Crystal & Symmetry & Case & Method & Remark & Integrated spin magnetization in the atom's Voronoi volume [electrons] \\
\hline
Si & - & In–Fe complex (In$_{Si}$–Fe$_{i}$), charge +1, spin 2, about Cs symmetry, nucleus: Si with 3 Si at 2.34 to 2.38 Å, 1 Fe at 2.41 Å and 1 In at 2.65 Å, 2.41 Å from the atom with the most spin, mean of 2 alike & r2SCAN on HSE06 geometries & - & 0.139 \\
4H-SiC & P6$_{3}$mc & F–O complex (F$_{i}$–O$_{i}$), 4H polytype, charge 0, spin 1/2, about Cs symmetry, nucleus: Si with 4 C at 1.88 to 1.91 Å, 4.6 Å from the atom with the most spin & DD-PBE0 on HSE06 geometries & this charge is never the stable one & 0.025 \\
alpha-quartz SiO2 & P3221 & As on Si's site next to P on Si's site, charge -1, spin 1/2, about C1 symmetry, nucleus: Si with 4 O at 1.59 to 1.63 Å, 3.11 Å from the atom with the most spin & PBEsol on HSE06 geometries & this charge is never the stable one & 0.005 \\
monoclinic HfO$_{2}$ & P2$_{1}$/c & Si–O complex (Si$_{Hf}$–O$_{i}$), charge -1, spin 1/2, about C1 symmetry, nucleus: Si with 4 O at 1.63 to 1.66 Å, part of the defect, 3.09 Å from the atom with the most spin & PBEsol on HSE06 geometries & this charge is never the stable one & 0.015 \\